Computed values

| Formula | Space group | Theory | Remark | Energy of mixing ΔE$_{mix}$ (reference states: Hf$_2$MoC$_2$N and Ti$_2$MoC$_2$N, both in space group Imm2) [meV atom⁻¹] |
|---|---|---|---|---|
| ordered Hf$_{1.5}$Ti$_{0.5}$MoC$_2$N | #5 | r2SCAN+SOC | doubtful: it includes the strain energy of another functional's geometry | 2.112 |